DFT results

- 4H-carborundum (P63mc), Ru substituting for Si (RuSi), 4H polytype, charge +1, spin 1/2, on the hexagonal site of Si, about C1 symmetry, nucleus: Si with 4 C at 1.88 to 1.90 Å, 3.12 Å from the atom with the most spin: PBEsol on HSE06 geometries (remark: sensitive to the k-mesh) N↑ − N↓ in the atom's Voronoi cell 0.015 electrons
- polar orthorhombic hafnium(IV) oxide (Pca21), complex of N substituting for O and Si substituting for Hf (NO–SiHf), charge 0, spin 1/2, on the O site with 3 Hf at a mean 2.10 Å, about C1 symmetry, nucleus: Hf with 6 O at 2.10 to 2.22 Å and 1 N at 2.24 Å, 2.24 Å from the atom with the most spin: DD-PBE0 on HSE06 geometries (remark: this charge is never the stable one; the electron may be partly the host's own) N↑ − N↓ in the atom's Voronoi cell -0.003 electrons
- diamond cubic Si (Fd-3m), Ag on Si's site next to interstitial H, charge 0, spin 1, about C3v symmetry, nucleus: Si with 4 Si at 2.34 to 2.36 Å, 5.81 Å from the atom with the most spin, mean of 3 alike: DD-PBE0 on HSE06 geometries (remark: not fully relaxed) N↑ − N↓ in the atom's Voronoi cell 0.011 electrons